HSE run on TiV2N (P4/nmm), (100) surface, 6.0 Å film (remark: doubtful: it includes the strain energy of another functional's geometry) finished: surface energy = 2.94 J/m²
rev-vdW-DF2 run on monoclinic GeBiSbTe₄ (P2₁/m) finished: volume = 31.9 Å³ per atom
HSE run on WRh8, (110) film, about 11 Å thick ({100} on the underlying cubic axes), with Pd for the outermost Rh finished: work function = 4.59 eV
GGA-PBEsol run on SrAl, thin film exposing the (10-10) face, about 12 Å thick, with zinc in place of the outermost aluminum finished: work function = 2.73 eV